Q: What does HSE06 hybrid DFT give for an O vacancy with added 2 F near the interface of orthorhombic Hf0.5Zr0.5O2(100) on amorphous SiO2 (in o-Hf0.5Zr0.5O2, 0.3 Å away from interface 1) (remark: one site in one model; the defect moves or rebonds away from this site; this method missed its lab check)?
A: The ε(+2/+1) above the valence band of orthorhombic-phase Hf0.5Zr0.5O2 is 1.07 eV.